[DFT (r2SCAN)] Sc3SiS2 (space group Immm, no. 71), (011) surface, S termination above Sc and S: workfunction = 4.41 eV
[DFT (r2SCAN)] Y6C3Te2 (space group C2/m, no. 12), V_{Te}[0], under tellurium-rich conditions: energy of formation with atoms fixed at their unrelaxed positions = 3.76 eV, change in total magnetic moment = 0.9 Bohr magnetons
[r2SCAN+rVV10 with HSE06 band edges] niobium trisulfide (space group P21/c, no. 14), Br_{S}, Wyckoff 4e, fractional coordinates (0.13, 0.07, 0.92), defect formation energy minimized over allowed chemical potentials: defect formation energy at mid-gap = 1.62 eV
[r2SCAN+rVV10 with HSE06 band edges] CuGa2AsTe2 (space group I-4m2), C on As's site, in the growth that favours it most: defect formation energy at mid-gap = 1.86 eV
[r2SCAN with HSE06 band edges] LiTbSe2 (space group R-3m), N on Se's site (remark: further charges may be stable; 4f levels left out): E(0/-1) - E_VBM = 0.18 eV, E_CBM - E(0/-1) = 2.12 eV
[r2SCAN+rVV10] Hf2TeSe3 (space group P-3m1, no. 164): layer height h from lowest to highest nucleus = 3.71 Å, layer strain upon isolation from the bulk = 0.0 %, repeat distance per layer in the bulk = 6.44 Å, shortest interlayer contact = 3.77 Å
[DFT (r2SCAN)] Hf5Si4 (space group P41212), (100) surface, ending in Si over half a plane of Hf and Hf2Si: workfunction = 4.13 eV
[hybrid DFT (HSE06)] Sr2CoF6 (space group P21/c, no. 14), (100) surface, F termination above Sr, F and F, from the bulk band edges: electron affinity (EA) = 0.86 eV
[r2SCAN with HSE06 band edges] α-La2WO6, La_{i} (remark: further charges may be stable): zero-phonon energy for hole capture at a centre of charge +2 = 3.25 eV, structural relaxation energy after a defect of charge +2 captures a hole = 0.96 eV, average phonon energy ⟨ħω⟩ for hole trapping at a defect of charge +2 = 71 meV, lower-bound estimate of the Huang–Rhys parameter S for hole trapping in charge state +2 = 13.5, classical nonradiative hole-trapping barrier (defect charge +2 before capture) = 1.38 eV, photoluminescence peak energy for radiative recombination of a valence-band hole with the defect in charge state +2 = 2.29 eV
[r2SCAN with HSE06 band edges] ZnGeAsP (space group Cc, no. 9), V_{As}, Δμ at the growth limit of lowest defect ΔHf (remark: further charges may be stable): energy of formation for net charge +1 with the electron chemical potential at the VBM = 2.06 eV, energy of formation for net charge 0 with the electron chemical potential at the VBM = 1.85 eV, energy of formation for net charge -1 with the electron chemical potential at the VBM = 2.45 eV
[DFT (r2SCAN)] Cu2NiMn3O8 (space group R-3m, no. 166), (10-11) surface, half a plane of Mn termination above Cu: μ_loc (topmost Mn atoms) = 3.73 Bohr magnetons, μ_loc (topmost Ni atoms) = 1.60 Bohr magnetons
[DFT (r2SCAN)] epsilon1-copper germanide (space group Pmmn, no. 59), dilute solid solution of phosphorus (remark: it replaces Ge; with a chemical potential of 0.0 eV for the replaced atom): ΔH_sol (elemental solute reference) = 0.10 eV